As2Ga7P2Sb3 in P1, Cd atom occupying a Ga lattice site (next to 4 Sb), substitution level 1/14
functional: vdW-DF3-opt1
calculated occupied-unoccupied gap: 0.000 eV

CaGeSr in P31m, Zr atom occupying a Sr lattice site, substitution level 1/9
functional: HSE06 hybrid DFT
calculated occupied-unoccupied gap: 0.138 eV
total spin moment per cell: 2 μ_B
largest atomic spin magnetic moment: 0.964 μ_B

CdPb3SeTe3 in Pmmm
functional: SG4
calculated occupied-unoccupied gap: 0.000 eV

CdIn2O4 in I41/amd, Ge atom occupying a Cd lattice site, substitution level 1/4
functional: DD-r²SCANH
calculated occupied-unoccupied gap: 1.709 eV

In4Ga2As3Sb3 in P1, neutral In vacancy (site 3 of 4), 36-atom cell
functional: SCAN+rVV10
calculated occupied-unoccupied gap: 0.000 eV

InSb, Mo atom occupying an In lattice site, substitution level 1/16
functional: mBEEF
calculated occupied-unoccupied gap: 0.000 eV

H4O4P2Zn in Pmma, neutral native P interstitial, supercell of 44 atoms
functional: HSE03
calculated occupied-unoccupied gap: 2.265 eV
total spin moment per cell: 1 μ_B
largest atomic spin magnetic moment: 0.129 μ_B

kawazulite (Bi2SeTe2), Zr atom occupying a Bi lattice site, substitution level 1/14
functional: HSE06+D3(BJ)
calculated occupied-unoccupied gap: 0.000 eV

Mo3S4 in R-3, In atom occupying a Mo lattice site, substitution level 1/12
functional: WC
calculated occupied-unoccupied gap: 0.000 eV

AlNbO6Sr2 in Fm-3m, Fe atom occupying a Nb lattice site, substitution level 1/4
functional: HSE06 hybrid DFT
calculated occupied-unoccupied gap: 1.827 eV
total spin moment per cell: 3 μ_B
largest atomic spin magnetic moment: 2.886 μ_B

1T-S2Ti, Pb atom occupying a Ti lattice site, substitution level 1/9
functional: HSE06 hybrid DFT
calculated occupied-unoccupied gap: 0.199 eV

Al2BaSe2Te2 in Cccm, neutral Al vacancy, supercell of 28 atoms
functional: PBE0
calculated occupied-unoccupied gap: 1.558 eV
total spin moment per cell: 1 μ_B
largest atomic spin magnetic moment: 0.293 μ_B

ordered Ga0.75Al0.25Sb in C2221, neutral Ga on the Sb site (next to 2 Al and 2 Ga), supercell of 32 atoms
functional: SCAN+rVV10
remark: doubtful: the moment doesn't fit the electron count, so bands are partly filled on this k-mesh
calculated occupied-unoccupied gap: 0.000 eV

AsNi5Te2, Bi atom occupying an As lattice site in a sheet, substitution level 1/4
functional: HSE06 hybrid DFT
calculated occupied-unoccupied gap: 0.000 eV

Sn5Ge3Si4 in P1, neutral Ge vacancy (next to 2 Si and 2 Sn), 24-atom cell
functional: r2SCAN meta-GGA
calculated occupied-unoccupied gap: 0.000 eV

Ga7N4P3 in Cm, As atom occupying a N lattice site (site 2 of 4), substitution level 1/12
functional: HSE06 hybrid DFT
calculated occupied-unoccupied gap: 0.000 eV

beta-GaS in P63/mmc, Cr atom occupying a Ga lattice site, substitution level 1/16
functional: DFT-LDA
calculated occupied-unoccupied gap: 0.000 eV

Br2I2Pt in Cmmm, Se atom occupying an I lattice site, substitution level 1/10
functional: DFT-LDA
calculated occupied-unoccupied gap: 0.000 eV

As2Se3 in C2/m, Te substituting for As (3-fold site), 25% Te
functional: DFT-LDA
calculated occupied-unoccupied gap: 0.000 eV

AlCu2GaSe4 in I-42m, Bi atom occupying a Se lattice site, substitution level 1/16
functional: HSE06 hybrid DFT
calculated occupied-unoccupied gap: 0.000 eV

Al3As2InSb2 in Cmm2, neutral Sb on the In site, supercell of 32 atoms
functional: DFT-LDA
calculated occupied-unoccupied gap: 0.071 eV

Pb3S2Te in P-1, neutral Te vacancy, 24-atom cell
functional: DFT (PBEsol)
calculated occupied-unoccupied gap: 0.189 eV

Bi2O4Sr in C2/m, Mg atom occupying a Bi lattice site (site 2 of 2), substitution level 1/8
functional: DD-r²SCANH
calculated occupied-unoccupied gap: 3.104 eV
total spin moment per cell: 1 μ_B
largest atomic spin magnetic moment: 0.841 μ_B

simple hexagonal graphite (C), neutral H at an interstitial site, supercell of 72 atoms
functional: SCAN
calculated occupied-unoccupied gap: 0.000 eV